DFT (r2SCAN) predicts that Cu24Al7As (space group Pm-3m) has a cell volume per atom of 12.2 Å3/atom.
DFT (r2SCAN) predicts that Zr₁₅O₈ (space group P31m) has a cell volume per atom of 16.1 Å3/atom.